Calculated properties

Crystal, Space group, Case, Theory, Remark, Surface energy [J/m2]
PdRu3Si3Zr2, Amm2, "(010) face, slab thickness = 10.9 Å", PET-OMAD-S (machine-learned potential), -, 2.5
Se3Y2, Fddd, "(001) face, slab thickness = 6.0 Å", HISS, doubtful: it includes the strain energy of another functional's geometry, 0.6
CNb2Si, P63/mmc, "(11-20) face, slab thickness = 8.0 Å", PBEsol, -, 2.7
Sc2RuZn4, P4/nmm, "(100) surface, 10.0 Å film", HISS, doubtful: it includes the strain energy of another functional's geometry, 1.5
InPtZnZr, F-43m, "(110) face, slab thickness = 4.6 Å", HSE06, doubtful: it includes the strain energy of another functional's geometry, 1.2
Se3Ta2, P21/m, "(110) face, slab thickness = 8.9 Å", LDA, doubtful: it includes the strain energy of another functional's geometry, 1.5
Ag2Se, Pnma, "(010) face, slab thickness = 7.2 Å", PBEsol, -, 0.5
Ag2Ga2SSe3, C2, "(100) surface, 10.9 Å film", HISS, doubtful: it includes the strain energy of another functional's geometry, 0.7
Ru5Pt4, I4/mmm, "(100) surface, 8.1 Å film", r2SCAN, -, 2.8
HgTe3Zn2, P3m1, "(11-20) face, slab thickness = 4.4 Å", PBEsol, -, 0.2
Al2Ca3Ge4, C2/m, "(010) face, slab thickness = 6.1 Å", PET-OMat-S (machine-learned potential), -, 0.8
CaMg5P4, P-3m1, "(11-20) face, slab thickness = 6.3 Å", PET-MAD-S 1.6+D3(BJ) (machine-learned potential), -, 1.2